DFT results

HfRu2Sb [P4/mmm]
functional: PET-MAD-S 1.6 (machine-learned potential)
volume: 16.6 A^3/atom

Cd2SiS4 [I-42m], +2% uniaxial deformation along [100]
functional: PBEsol
strain-induced change in total energy: 0.883 meV per atom
uniaxial stress (tension positive): 0.602 GPa

Fe8Co2SnGe [I4/mmm]
functional: PBEsol
remark: without LO-TO splitting
highest Γ-point phonon frequency: 310 cm-1

ScPd4ZnGa2 [P4/mmm]
functional: HSE06
heat of formation: -0.88 eV/atom

Au3Sn6BiSb2 [C2/m], +1.5% strain along the [001] axis, no transverse cell relaxation
functional: r2SCAN
remark: without LO-TO splitting
highest Γ-point phonon frequency: 121 cm-1

MoNbCN [P21/m]
functional: PBEsol
remark: without LO-TO splitting
highest Γ-point phonon frequency: 711 cm-1

Fr2AgAu5S4 [P-1]
functional: r2SCAN
heat of formation: -0.57 eV/atom

AgCu2AlO4 [I-42m]
functional: PET-OMat-S (machine-learned potential)
bulk modulus B0: 108 GPa